Computed values

When F on N's site next to Fe on Ga's site in wurtzite GaN (P63mc) (in its lowest form at each charge) is calculated with HSE06 (remark: not checked against measurements), the defect relaxation volume in charge state +2 at E_F = E_VBM is 7.5 Å³, the V_rel (q = +2, E_F = CBM) is 19.7 Å³, the slope of defect formation energy vs. (001) biaxial tensile strain, charge state +2, Fermi level at VBM is -203 meV/%, the minimum ∂E_form/∂ε over orientations, uniaxial tension along [100] with lateral relaxation, charge state +2, Fermi level at E_v is -70 meV/% and the maximum strain derivative of the defect formation energy over orientations, uniaxial tension along [100], charge state +2, Fermi level at the VBM is -66 meV/%.